rVV10 gives a SiZr₂(001) slab (I4/mmm) (7.6 Å thick) a work function of 3.55 eV. HSE predicts that a Ga₃PtSn₂Y₃(10-10) slab (P-62m) (12.5 Å thick) has a work function of 3.49 eV. SG4 predicts that a slab model of the (11-20) surface of InNZr₂ (~10 Å thick, indexed on the ordered crystal's axes) has a work function of 3.24 eV. HSE gives a slab model of the (101) surface of Bi₂Ti (ca. 9 Å thick, outermost bismuth exchanged for lead) a work function of 3.89 eV. GGA-PBEsol gives the (001) surface of Sc6Ag5Sn (Immm) (7.2 Å film) a work function of 3.71 eV. optB88-vdW predicts that a slab model of the (10-10) surface of B₆MgSc₂ (~14 Å slab cut parallel to {11-20} of the hexagonal parent structure, with Y occupying the outermost Sc sites) has a work function of 3.13 eV. r2SCAN+D3(BJ) gives a Ta₂Zr(10-10) slab (P6₃/mmc) (9.6 Å thick) a work function of 3.82 eV. HSE predicts that an Ir₂Sc₄Si(10-11) slab (R-3m) (15.4 Å thick) has a work function of 2.95 eV. r²SCAN predicts that the (110) surface of Hf4ZrCo5 (P4/mmm) (6.6 Å film) (remark: doubtful) has a work function of 4.08 eV. r2SCAN+SOC predicts that the (110) surface of YPdAuIn (F-43m) (9.6 Å film) has a work function of 3.64 eV. GAM predicts that a CrN₂TiW₂(110) slab (P4mm) (8.4 Å thick) has a work function of 3.79 eV. rev-vdW-DF2 gives the (11-20) surface of PdAuIn (R-3m) (6.6 Å film) a work function of 4.74 eV. r2SCAN+D3(BJ)-ATM predicts that a sheet of W2ReS3Se3 (Cm) (2 layers) (remark: doubtful) has a work function of 3.79 eV. GGA-PBEsol gives a FeMnTa₂(110) slab (P4/mmm) (8.6 Å thick) a work function of 4.68 eV. TASK predicts that the (110) surface of TiPtAu (I4mm) (11.8 Å film) has a work function of 4.33 eV. r²SCAN predicts that a NiPt₂(001) slab (I4/mmm) (5.5 Å thick) has a work function of 5.39 eV. GGA-PBEsol gives an In₄IrSc₅(110) slab (P4/mmm) (4.5 Å thick) a work function of 3.81 eV. GGA-PBEsol gives an AgTiZr(110) slab (I4mm) (8.7 Å thick) a work function of 3.86 eV. r²SCAN predicts that an IrRu₂Sc₃(110) slab (P4/mmm) (4.5 Å thick) has a work function of 3.09 eV. r2SCAN+rVV10 gives a CrTa₅(010) slab (Cmmm) (13.6 Å thick) a work function of 4.92 eV. GGA-PBEsol gives a B₂Ir₃(010) slab (Fdd2) (6.0 Å thick) a work function of 5.26 eV. r²SCAN predicts that the (110) surface of FePd2Zn (P4/mmm) (5.9 Å film) has a work function of 4.63 eV. HSE predicts that the (101) surface of Ni4Zn (I4/m) (8.9 Å film) (remark: doubtful) has a work function of 3.91 eV. GAM predicts that an Au₃BiInSb(010) slab (P2₁/m) (8.2 Å thick) has a work function of 3.83 eV. HSE predicts that a Co₃Pt(100) slab (I4/mmm) (3.6 Å thick) (remark: doubtful: the cells may be in different spin or electronic states, so their differences needn't come from the stated change) has a work function of 4.58 eV. DFT-LDA gives an ultrathin sheet of SiTaTe (P4/nmm) (3-layer) a work function of 4.47 eV. r²SCAN predicts that a Sc₆SeTe₂(010) slab (C2/m) (7.6 Å thick) has a work function of 3.07 eV. HSE06+D3(BJ) predicts that a sheet of Ta2Mo3S5Se5 (Cm) (1 layer) (remark: doubtful) has a work function of 5.71 eV. r²SCAN gives a CP₂Sc₄(100) slab (Pbam) (12.9 Å thick) a work function of 3.68 eV. r2SCAN+SOC predicts that the (0001) surface of Mg3Hf3Zr (P63/m) (7.4 Å film) has a work function of 4.01 eV. r2SCAN+D3(BJ)-ATM gives an AlCuIrTi(110) slab (F-43m) (4.3 Å thick) a work function of 4.36 eV. r2SCAN+rVV10 predicts that the (100) facet of rammelsbergite (As₂Ni) (Pnnm) (7.1 Å thick) has a work function of 4.98 eV.